Simulation summary

clean (100) surface of TiN, diethylzinc adsorbed on a full inhibitor layer of aniline (bound by aniline → C6H6N* + ½ H2; 4.5 per nm²), less one molecule per cell,, surface cell area 1.78 nm² by r2SCAN+rVV10 (remark: its electronic state is in doubt) → shortest distance from the molecule's H to the surface's Ti 2.31 Å, height of the precursor's Zn above the undisturbed layer's top heavy atom -1.3 Å, net Bader charge of the adsorbed molecule -0.01 e